Calculated properties

When the etch step (*O)3Si(OCH3) + HF(g) + HF(g) → (*O)2SiF(OCH3) + *OH + HF(g) (HF breaking the Si-O back bond, with a second HF as the proton's relay) on α-cristobalite SiO2(101) with 4.9 OCH3 per nm² (1.63 nm² cell) is calculated with r²SCAN+rVV10, the position of the slab's highest filled level prior to reaction, with the vacuum level set to zero is -6.72 eV, the slab LUMO energy vs. vacuum before the reaction step is -0.48 eV and the out-of-plane dipole change per cell at the transition state (relative to the surface before reaction, positive outwards) is -0.16 e Å.